Simulation summary

HSE06@PBE gives Hg2ZnSe3 in C2 a computed band gap of 1.2 eV.
PBEsol gives Nd2BiO2 in I4/mmm ((001)-plane biaxial strain: +1%) a strain normal to the (001) plane of -0.978 %.
r²SCAN+rVV10 predicts that 2H-SnS2 in P-3m1 (+1% biaxial strain in the (0001) plane) has a lowest optical phonon at the zone centre (negative if imaginary) of 206.1 cm⁻¹.
PBE predicts that MnNiAg2 in P4/mmm has a density of states within about 0.2 eV of the Fermi level of 0.582 states/eV per atom, a mean Fermi velocity of 3.742 10⁵ m/s, a spin polarisation near the Fermi level of -38.13 % and a largest spin moment on one atom of 3.906 μB.
PET-OMat-S (machine-learned potential) gives NiCu4Zn5 in P4/mmm a shear modulus (Hill average) of 38.87 GPa, a Young's modulus (Hill average) of 105.0 GPa, an elastic constant C11 of 168.3 GPa, an elastic constant C12 of 74.12 GPa, an elastic constant C13 of 110.6 GPa and an elastic constant C33 of 129.0 GPa.
PET-OMAD-S+D3(BJ) (machine-learned potential) predicts that TaMo2ReS8 in Pmm2 has a shear modulus (Hill average) of 48.22 GPa, a Young's modulus (Hill average) of 119.7 GPa and a Poisson's ratio (Hill average) of 0.241.
WC gives β-silicon nitride (external pressure of 15 GPa) an electron effective mass of 0.49 electron masses. As measured, Si3N4 (amorphous) has an electron mass of 0.5 m_e (film, approximate value).
PBEsol gives HfTa2W2Cr in C2/m a formation energy of 0.1 eV per atom.
MACE-MPA-0 (machine-learned potential) gives Ta3GeO8 in I-42m (remark: without LO-TO splitting) a highest zone-center phonon of 729 cm⁻¹.
PBEsol gives Ga2Al2SnO8 in C2/m ((100)-plane biaxial strain: -1%) an electron effective mass of 0.32 electron masses.
r2SCAN predicts that LaYAl2O6 in R32 ((10-10) biaxial strain, ε∥ = +1.5%, ε⊥ = 0) (remark: doubtful: the cells may differ in a second way, such as a distortion that only some of them made, so their differences needn't come from the stated change) has an energy relative to the unstrained cell of 5.850 meV/atom and a mean in-plane stress, positive in tension of 6.539 GPa.
MACE-MPA-0 (machine-learned potential) predicts that rock salt yttrium antimonide has a shear modulus (Hill average) of 35.41 GPa, a Young's modulus (Hill average) of 88.38 GPa, an elastic constant C11 of 138.9 GPa, an elastic constant C12 of 18.10 GPa and an elastic constant C44 of 24.39 GPa.
PBEsol predicts that Ag6ZnSn in Pmm2 ((100)-plane biaxial strain: -2.4%) has a lattice constant a of 4.773 Å, a lattice constant b of 5.688 Å, a lattice constant c of 4.891 Å, a density of 10.39 g/cm³, a mean distance to the nearest neighbour of 2.787 Å and a shortest distance from Ag to its first shell of neighbours of 2.762 Å.
r2SCAN gives CrTaTe4 in P2/m a density of states within about 0.2 eV of the Fermi level of 0.262 states/eV per atom, a spin polarisation near the Fermi level of -11.01 % and a largest spin moment on one atom of 3.082 μB.
PET-OMat-S (machine-learned potential) gives Pt4AuCuSn2 in Amm2 a volume of 17 Å³ per atom.
vdW-DF-C09 predicts that zirconium titanate in Cmmm ((001) biaxial strain, ε∥ = +1%, ε⊥ = 0) has a hole mass (harmonic mean over directions) of 2.032 m_e.
SevenNet-l3i5 (machine-learned potential) gives HfTi3O8 in Cm a formation energy of -3.2 eV per atom.
PBEsol gives ScLuAl2O6 in I-42m a density of 6.419 g/cm³, a mean distance to the nearest neighbour of 1.929 Å, a lattice constant a of 5.129 Å, a lattice constant c of 7.274 Å and a mean distance from the Sc site to its 12 nearest neighbours of 2.580 Å.
r2SCAN predicts that CdCu in Amm2 (in the AuCu lattice) has a density of states within about 0.2 eV of the Fermi level of 0.286 states/eV per atom and a mean Fermi velocity of 13.12 10⁵ m/s.
LAK gives Pb4SnSe5 in I4/mmm ((001)-plane biaxial strain: -1%) a computed smallest direct gap of 0.659 eV.
PBE gives MoCoNiSi3 in R3m (+0.8% biaxial strain in the (0001) plane) a density of states within about 0.2 eV of the Fermi level of 0.697 states/eV per atom.
rev-vdW-DF2 gives MoSnS4 in C2/m a formation energy of -0.5 eV per atom.
r²SCAN+rVV10 gives Zr2WVO8 in Cmmm a magnetic moment of 0.2 μB per atom.
PBEsol gives tin(II) selenide in Pm-3m a formation energy of -0.2 eV per atom. As measured, SnSe (Pnma) has a formation enthalpy of -88.6 kJ/mol, or -0.459 eV/atom.